Simulation summary

Crystal	System	Theory	Remark	Effective correlation energy U (negative for negative-U behavior), charge state 0 [eV]
H_i near SiO₂ on polar-face 4H-SiC (model 3)	C-face (000-1) 4H-SiC/a-SiO₂ interface 2, 2.4 Å on the SiO₂ side, bonded to 1 O in the +1 state and to 1 O in the -1 state	HISS	one site in one model; includes a wider rearrangement of the stack; its rebonding leaves an atom further out short of a bond; involves a charge that breaks a bond of the interface's own; the H stays a proton, with its electrons on the stack's own atoms; its depth differs with its charge; the same calculation in HSE06 missed its lab check	1.02